Calculated properties

Nb6Cr (C2/m), +1% biaxial strain in the (010) plane by PET-MAD-S 1.6 (machine-learned potential) → energy relative to the unstrained cell 2.283 meV/atom, mean in-plane stress, positive in tension 2.066 GPa
Mo2O2ICl7 (No. 1), +1.5% biaxial strain in the (100) plane by rev-vdW-DF2 → energy relative to the unstrained cell 0.999 meV/atom, mean in-plane stress, positive in tension 0.587 GPa